First-principles data

Compound & Space group & System & Theory & Result \\
\hline
corundum (aluminium oxide) & - & C at the O position adjacent to La at the Al position, charge -1, spin 1/2, about C1 symmetry, nucleus: Al with 5 O at 1.88 to 2.06 Å and 1 C at 1.89 Å, 1.89 Å from the atom with the most spin & DD-PBE0 on HSE06 geometries & quadrupole coupling eQVzz/h of ²⁷Al -16.0 MHz; net spin on the atom (in its Voronoi cell) 0.011 electrons \\
wurtzite aluminum nitride & P6$_{3}$mc, No. 186 & Ca at the Al position adjacent to Ca at the Al position, charge 0, spin 1, about C1 symmetry, nucleus: Al with 4 N at 1.86 to 1.90 Å, 3.81 Å from the atom with the most spin & HSE06 hybrid DFT & quadrupole coupling eQVzz/h of ²⁷Al 6.16 MHz; field-gradient asymmetry η 0.81; net spin on the atom (in its Voronoi cell) -0.004 electrons; net s spin on the atom (in its PAW sphere) -0.003 electrons; net p spin on the atom (in its PAW sphere) -0.006 electrons; net d spin on the atom (in its PAW sphere) 0.003 electrons \\